Calculated properties

[HSE06] sodium cadmium phosphide NaCdP (space group No. 62): calculated least direct gap = 0.86 eV, density = 4.39 g/cm³, energy above competing phases = -88 meV/atom
[HSE06] niobium rhenium oxide NbReO6 (space group No. 11): calculated least direct gap = 3.88 eV